{"compound": "pristine am-Al2O3 surface", "system": "Cl atom (in Cl3Ti; bonded to Ti, and to Al of the surface) of reacted TiCl4 (split into Cl3Ti (on Al and O) and Cl (on Al)), adsorption density 0.90 nm⁻²", "method": "PBEsol ΔSCF on r2SCAN+rVV10 geometries", "remark": "not checked against measurements; one small patch, and a learned potential made the glass; other products may be lower", "core-level Cl 2p3/2 binding-energy shift (relative to Cl bonded to Ti in gaseous TiCl4) [eV]": -0.23}
{"compound": "amorphous HfO2 with 6.7 F atoms/nm²", "system": "Cl atom (bonded to Hf of the surface) of reacted MoO2Cl2 (split into ClMoO2 (on Hf and O) and Cl (on Hf)), adsorption density 0.84 nm⁻²", "method": "r2SCAN ΔSCF on r2SCAN+rVV10 geometries", "remark": "not checked against measurements; one small patch, and a learned potential made the glass; the surface is metastable, as it has a lower form; other products may be lower", "core-level Cl 2p3/2 binding-energy shift (relative to Cl bonded to Mo in gaseous MoO2Cl2) [eV]": -3.02, "initial-state part of the Cl 2p3/2 shift (relative to Cl bonded to Mo in gaseous MoO2Cl2) [eV]": -1.90, "final-state (screening) part of the Cl 2p3/2 shift (relative to Cl bonded to Mo in gaseous MoO2Cl2) [eV]": -1.12}